Q: What does SevenNet-0 (machine-learned potential) give for the (001) CoPd2 surface in Immm (12.1 Å film)?
A: The surface energy γ is 1.4 J m-2.

Q: What does HSE give for the (110) Hf2ZrCo3 surface in P4/mmm (8.8 Å film) (remark: doubtful: it includes the strain energy of another functional's geometry)?
A: The surface energy γ is 2.3 J m-2.

Task: estimate the GGA-PBEsol result for the (100) TiRhSi surface in Pnma (9.3 Å film).
Answer: surface energy γ 2.6 J m-2

Task: estimate the HSE result for the (10-10) surface of Sr2Cu3Al6 in P-62m (6.7 Å film) (remark: doubtful: it includes the strain energy of another functional's geometry).
Answer: surface energy γ 0.9 J m-2

Q: What does MACE-MPA-0 (machine-learned potential) give for the (100) surface of LaTiPt2Zn in I-4m2 (8.1 Å film)?
A: The surface energy γ is 1.2 J m-2.

Task: estimate the PET-OMAD-S (machine-learned potential) result for the (101) ZrBi surface in P4/nmm (13.4 Å film).
Answer: surface energy γ 1.2 J m-2

Task: estimate the MEAM (force field) result for the (100) MnCo3 surface in I4/mmm (8.6 Å film).
Answer: surface energy γ 2.0 J m-2

Q: What does GGA-PBEsol give for the (010) B3PAsSb surface in Cm (5.1 Å film)?
A: The surface energy γ is 1.6 J m-2.

Task: estimate the GGA-PBEsol result for the (010) surface of CdZnO2 in Pna21 (6.9 Å film).
Answer: surface energy γ 0.9 J m-2

Q: What does PET-OMAD-S (machine-learned potential) give for the (0001) Mg4Pt3 surface in R-3m (14.1 Å film)?
A: The surface energy γ is 0.9 J m-2.

Task: estimate the MACE-MPA-0 (machine-learned potential) result for the (10-10) CoPt2 surface in P-62m (12.6 Å film).
Answer: surface energy γ 1.9 J m-2

Q: What does r²SCAN give for the (11-20) surface of Cs2PdTeO6 in P-3m1 (9.6 Å film)?
A: The surface energy γ is 0.3 J m-2.

Task: estimate the r2SCAN+SOC result for the (010) Sr6SeTe5 surface in C2/m (20.8 Å film) (remark: doubtful: it includes the strain energy of another functional's geometry).
Answer: surface energy γ 0.6 J m-2

Q: What does PET-OMat-S (machine-learned potential) give for the (11-20) TlCrOsO6 surface in P312 (5.1 Å film)?
A: The surface energy γ is 0.2 J m-2.

Q: What does LDA give for the (110) rutile MgF2 surface in P42/mnm (16.4 Å film) (remark: doubtful: it includes the strain energy of another functional's geometry)?
A: The surface energy γ is 0.8 J m-2.

Q: What does HSE give for the (010) surface of Zr2RhAu6 in C2/m (3.8 Å film) (remark: doubtful: it includes the strain energy of another functional's geometry)?
A: The surface energy γ is 1.4 J m-2.

Q: What does GGA-PBEsol give for the (100) surface of AgCu2Al4 in I4mm (4.1 Å film) (remark: doubtful: the cell's symmetry or starting geometry may have kept it from a lower structure)?
A: The surface energy γ is 1.3 J m-2.

Q: What does optPBE-vdW give for the (0001) TaSn2 surface in P6222 (12.3 Å film) (remark: doubtful: it includes the strain energy of another functional's geometry)?
A: The surface energy γ is 1.2 J m-2.

Task: estimate the vdW-DF-C09 result for the (11-20) Rh3Co4 surface in R3m (6.5 Å film) (remark: doubtful: it includes the strain energy of another functional's geometry).
Answer: surface energy γ 3.1 J m-2

Task: estimate the HSE result for the (001) ScSe2 surface in C2/m (5.2 Å film).
Answer: surface energy γ 0.2 J m-2

Task: estimate the HSE result for the (001) Ti4Pd4Zn surface in I4/mmm (7.6 Å film) (remark: doubtful: it includes the strain energy of another functional's geometry).
Answer: surface energy γ 1.9 J m-2

Task: estimate the LDA result for the (100) ordered Cd0.6Zn0.4S surface in Imm2 (4.0 Å film) (remark: doubtful: it includes the strain energy of another functional's geometry).
Answer: surface energy γ 0.5 J m-2

Q: What does PET-OMat-S (machine-learned potential) give for the (101) InGa2Sn surface in P4/nmm (4.1 Å film)?
A: The surface energy γ is 0.4 J m-2.

Q: What does r2SCAN+SOC give for the (110) Pt surface in I4/mmm (16.6 Å film) (remark: doubtful: it includes the strain energy of another functional's geometry)?
A: The surface energy γ is 1.6 J m-2.
Experiment gives Pt (Fm-3m) a mean surface energy of 2.28 J/m² (polycrystal).

Task: estimate the GGA-PBEsol result for the (010) CoPt3Ni3 surface in Imm2 (5.4 Å film).
Answer: surface energy γ 2.4 J m-2

Q: What does OFR2 give for the (101) CaZn surface in Pm-3m (10.2 Å film) (remark: doubtful: it includes the strain energy of another functional's geometry)?
A: The surface energy γ is 0.7 J m-2.

Task: estimate the r2SCAN+SOC result for the (110) BaSrSi surface in F-43m (8.2 Å film) (remark: doubtful: it includes the strain energy of another functional's geometry).
Answer: surface energy γ 0.6 J m-2

Task: estimate the GGA-PBEsol result for the (100) YTi2Al4 surface in I4/mmm (3.4 Å film).
Answer: surface energy γ 1.9 J m-2

Task: estimate the r2SCAN+SOC result for the (10-10) LaScPd2Ga2 surface in P-3m1 (3.8 Å film).
Answer: surface energy γ 1.5 J m-2

Task: estimate the r²SCAN result for the (110) Rh4Pt5Zn surface in P4/mmm (3.9 Å film).
Answer: surface energy γ 2.2 J m-2

Q: What does r2SCAN+D4 give for the (100) Cu3InSe4 surface in I-42m (8.4 Å film) (remark: doubtful: it includes the strain energy of another functional's geometry)?
A: The surface energy γ is 0.9 J m-2.

Task: estimate the r²SCAN result for the (010) surface of Mg2ScSn3 in Cmmm (14.3 Å film).
Answer: surface energy γ 0.5 J m-2